First-principles data

At the r2SCAN meta-GGA level, a V3Mn(110) slab (Fm-3m) (8.2 Å film) shows a mean nearest-neighbour (NN) spacing of 2.434 Å, a film thickness measured between the outermost atomic centers of 6.308 Å and a closest atom–atom distance of 2.366 Å.